Simulation summary

When substitutional Y on the Zr site (Y_Zr) in monoclinic zirconia (charge 0, spin 1/2, about C1 symmetry, nucleus: Zr with 7 O at 2.06 to 2.19 Å, 2.19 Å from the atom with the most spin) is calculated with DD-PBE0 on HSE06 geometries (remark: a lower, rearranged state exists; the isotropic part lacks core polarization), the b(⁹¹Zr) (axial hf coupling, A∥ = a + 2b) is 0.51 MHz.